| Crystal | Theory | Shortest adsorbate-to-substrate O–Ir bond distance [Å] | Shortest adsorbate-to-substrate C–Ir bond distance [Å] | Shortest adsorbate-to-substrate Si–Ir bond distance [Å] | Largest C-C bond length inside the adsorbate [Å] | Maximum C–O bond distance in the adsorbate [Å] | Length of the O–Si bond in the adsorbed state [Å] |
|---|---|---|---|---|---|---|---|
| SiHOC(CH3)(CHC(CH3)(O)) on Ir(111) | rev-vdW-DF2 | 2.13 | 2.16 | 2.35 | 1.55 | 1.42 | 1.67 |